r2SCAN+SOC predicts that holes in cuprostibite (Cu2Sb) (remark: The undoped crystal's own electrons and holes change the coefficient by 10 μV/K or more up to 10²¹ per cm³ at 300 K, up to 10²¹ at 600 K and up to 10²¹ at 900 K, and the second set's often at heavier doping and lower temperature too. Those values hang on the overlap, and on giving electrons and holes the same relaxation time. r2SCAN can close a real gap) has a S at carrier concentration 1e+18 cm⁻³ and T = 900 K of 5 uV/K, a S at carrier concentration 1e+19 cm⁻³ and T = 900 K of 5 uV/K, a S at carrier concentration 1e+20 cm⁻³ and T = 900 K of 5 uV/K and a S at carrier concentration 1e+21 cm⁻³ and T = 900 K of 5 uV/K.